Computed values

| crystal | case | method | remark | result |
|---|---|---|---|---|
| 0.25 ML O(hcp)/Ru(0001)-(2×2) | C atom (bonded to H, 2 C and Hf; one of 10 alike) of intact adsorbed HfCp2Cl2, θ = 0.99 nm⁻² | r2SCAN ΔSCF on r2SCAN+rVV10 geometries | not checked against measurements | core-level C 1s binding-energy shift (relative to C bonded to H, 2 C and Hf in gaseous HfCp2Cl2, after adding the adsorbate-free surface's work function) -0.91 eV; initial-state part of the C 1s shift (relative to C bonded to H, 2 C and Hf in gaseous HfCp2Cl2, after adding the adsorbate-free surface's work function) 0.90 eV; final-state (screening) part of the C 1s shift (relative to C bonded to H, 2 C and Hf in gaseous HfCp2Cl2, after adding the adsorbate-free surface's work function) -1.81 eV |
| (101) face of alpha-cristobalite SiO2 carrying 4.9 hydroxyls per square nanometre as single silanols | C atom (in C5MoO5; bonded to O and Mo; C-O 1.15 Å, C-Mo 2.04 Å; one of 4 alike) of the adsorbed product of the step Mo(CO)6 → Mo(CO)5* + CO, θ = 0.61 nm⁻² | PBEsol ΔSCF on r2SCAN+rVV10 geometries | not checked against measurements; the product may have lower forms | core-level C 1s binding-energy shift (relative to C bonded to O and Mo in gaseous hexacarbonylmolybdenum) -1.13 eV |
| hydroxylated (-111) surface of monoclinic HfO2 with 2.3 terminal and 2.3 bridging OH groups per nm² | C atom (in C2H5Zn; bonded to 2 H, C and Zn) of the adsorbed product of the step O-H* + ZnEt2 → O-ZnEt* + C2H6, θ = 0.76 nm⁻² | PBEsol ΔSCF on r2SCAN+rVV10 geometries | not checked against measurements; the product may have lower forms | core-level C 1s binding-energy shift (relative to C bonded to 2 H, C and Zn in gaseous ZnEt2) -0.80 eV |
| F-terminated amorphous Al2O3 (7.2 F nm⁻²) | C atom (bonded to 3 H and N; one of 2 alike) of intact adsorbed SiMe3(NMe2), θ = 0.90 nm⁻² | HSE06 ΔSCF on r2SCAN+rVV10 geometries | not checked against measurements; one small patch, and a learned potential made the glass; the surface is metastable, as it has a lower form; a bond of the surface opens | C 1s CLS (reference: C bonded to 3 H and 1 N in gaseous TMSDMA) 0.96 eV |